Calculated properties

compound, symmetry, system, functional, remark, result, measured
HfSeTe, P3m1, -, DFT (LDA), -, electronic DOS in a window of about ±0.2 eV centered on the Fermi energy 0.245 states/eV per atom, -
CuZn, -, "(110) film, about 8 Å thick, with Ti for the outermost Cu", DFT-PBEsol, -, electronic DOS in a window of about ±0.2 eV centered on the Fermi energy 1.076 states/eV per atom, -
Li₂PdIn (110) surface, "F4̄3m, cubic", 6.7 Å film, PW91, -, electronic DOS in a window of about ±0.2 eV centered on the Fermi energy 0.520 states/eV per atom, -
Co2Ni2Cu, Immm, "(001) surface, 12.4 Å film", DFT-PBEsol, -, electronic DOS in a window of about ±0.2 eV centered on the Fermi energy 1.135 states/eV per atom; spin polarisation near the Fermi level -73.78 %; largest on-site spin moment 1.845 μ_B, -
elemental silver, "R3̄m, rhombohedral", -, SCC-DFTB (tight binding), -, electronic DOS in a window of about ±0.2 eV centered on the Fermi energy 0.348 states/eV per atom; mean carrier speed at the Fermi energy 11.07 10⁵ m/s, -
Ni₂GeSi (010) surface, "P2₁/m, monoclinic", 6.8 Å film, DFT-r2SCAN, -, electronic DOS in a window of about ±0.2 eV centered on the Fermi energy 0.399 states/eV per atom, -
MoN, P63/mmc, "(11-20) surface, 4.2 Å film", DFT-r2SCAN, doubtful, electronic DOS in a window of about ±0.2 eV centered on the Fermi energy 0.407 states/eV per atom, -
palladium(II) selenide, "P6₃/mmc, hexagonal", -, DFT-PBEsol, -, electronic DOS in a window of about ±0.2 eV centered on the Fermi energy 0.466 states/eV per atom, -
WMo₂ (112̄0) surface, "P3̄m1, trigonal", 9.0 Å film, DFT-PBE, doubtful, electronic DOS in a window of about ±0.2 eV centered on the Fermi energy 0.849 states/eV per atom, -
TiTa (010) surface, "Cmmm, orthorhombic", 4.6 Å film, DFT-PBEsol, -, electronic DOS in a window of about ±0.2 eV centered on the Fermi energy 1.907 states/eV per atom, -
Pb₃CSe, "P3m1, trigonal", "nanosheet, 2 layers", DFT-r2SCAN, -, electronic DOS in a window of about ±0.2 eV centered on the Fermi energy 0.397 states/eV per atom, -
L12-ordered PtFe₃, -, -, DFT-PBE, -, electronic DOS in a window of about ±0.2 eV centered on the Fermi energy 1.122 states/eV per atom; mean carrier speed at the Fermi energy 3.091 10⁵ m/s; spin polarisation near the Fermi level -60.82 %; largest on-site spin moment 2.719 μ_B, "ordered moment 2.7 μB (Cu3Au type, for Fe, 4.2 K, atomically ordered)"
RhPb2, I4/mcm, -, r2SCAN+rVV10, -, electronic DOS in a window of about ±0.2 eV centered on the Fermi energy 0.523 states/eV per atom, -
body-centered cubic gold, -, -, PBE+SOC, doubtful, electronic DOS in a window of about ±0.2 eV centered on the Fermi energy 0.293 states/eV per atom, -
RuCuBC (010) surface, "Amm2, orthorhombic", 3.5 Å film, DFT-r2SCAN, -, electronic DOS in a window of about ±0.2 eV centered on the Fermi energy 0.724 states/eV per atom, -
CuAl2-type AgIn₂ (101) surface, -, 4.3 Å film, DFT-PBEsol, doubtful, electronic DOS in a window of about ±0.2 eV centered on the Fermi energy 0.594 states/eV per atom, -